When O-vacancy defect near the interface between SiO2 and Ge(001) (5.3 Å into the amorphous SiO2 from interface 2, at a site bonded to 2 Si, Fermi level at the VBM of Ge, against O2 molecules) is calculated with HSE06 (remark: one site in one model; not checked against measurements), the defect formation energy in charge state +2 is 8.70 eV, the defect formation energy in charge state +1 is 8.02 eV and the defect formation energy in charge state 0 is 5.03 eV.
When one impact of a neutral 25 eV N atom on clean monoclinic HfO2(-111) surface (θ = 0°, aim point 0.1 Å from the topmost Hf atom, impact parameters 1.69 Å to O at the top and 0.10 Å to Hf at 0.9 Å below the top, T = 0 K) is calculated with r2SCAN molecular dynamics (remark: not checked against measurements; one trajectory, not a mean), the final number of broken substrate bonds is 0.00.
We ran r2SCAN+rVV10 on the reaction O-SnCl3* + NH3 → O-SnCl2(NH2)* + HCl (co-reactant's ligand exchange; following O-H* + SnCl4 → O-SnCl3* + HCl; the grafted Sn is bonded to one O of the surface) on (101) face of α-cristobalite (SiO2) bearing 4.9 single silanols (≡Si–OH) per square nanometre (1.63 nm² supercell) and found that its Sn–N interatomic distance for the new bond in the product structure is 2.01 angstrom and its H–O interatomic distance for the new bond in the product structure is 0.98 angstrom.
We ran harmonic transition-state theory on RPBE//rev-vdW-DF2 on the reaction HCHO* → HCO* + H* on Rh(111) precovered with 9.9 CO per nm² (1.01 nm² cell) (remark: the barrier may be too high, as the path starts above the reactants' lowest state; the reactant is unbound in this method, so this means little) and found that its lg(k_fwd/s⁻¹) at 200 °C is 5.6, its lg(k_fwd/s⁻¹) at 300 °C is 6.7 and its lg(k_fwd/s⁻¹) at 400 °C is 7.5.
We ran r2SCAN on r2SCAN+rVV10 geometries on a slab model of the orthorhombic Pca21 HfO2 (100) surface (free-standing, 6 cation layers) (Ps ∥ c, 1×2 cell, bare, 1 substitutional Zr on the Hf site per 51 Å² cell, dopants in the subsurface (second) cation layer) (remark: the same calculation in r2SCAN+rVV10 missed its lab check) and found that its segregation energy from the film's middle (negative if favorable) is -0.014 eV per Zr.
We ran rev-vdW-DF2 on the band of the rock of CH3 bonded to N (the 2nd highest in wavenumber of 3 such; one mode per cell) at the reacting site after the step SiMe3* → SiMe2* + Me* (earlier: SiMe3(NMe2) dissociates at its bond to NMe2) on bare Ir(111) (1.0 nm² cell) (remark: not checked against measurements; the product may have lower forms) and found that its out-of-plane IR intensity per cell is 0.0 km/mol.
We ran optB88-vdW//rev-vdW-DF2 on the reaction SiH3Cl* → SiH3* + Cl* on Si-terminated tetragonal WSi2(112) precovered with 8.0 Cl per nm² (1.24 nm² cell) (remark: the same calculation in rev-vdW-DF2 missed its lab check on clean surfaces' barriers; the layer has a lower arrangement that the search missed; the surface itself rearranges; may include a further rebuilding of the surface) and found that its TS energy vs. gas-phase reactant is 1.86 eV and its ΔΔE_TS (covered − clean, each vs. gas phase) is 1.92 eV.
When a Pt interstitial in alpha-Al2O3 (charge +1, spin 1/2, about C1 symmetry, nucleus: O with 4 Al at 1.86 to 1.99 Å, 2.48 Å from the atom with the most spin) is calculated with r2SCAN on HSE06 geometries (remark: in a test radical the isotropic part was over 25% off the all-electron value), the isotropic ¹⁷O hyperfine constant A_iso is 9.29 MHz and the anisotropic part b of the ¹⁷O hyperfine interaction (A∥ = a_iso + 2b) is 1.12 MHz.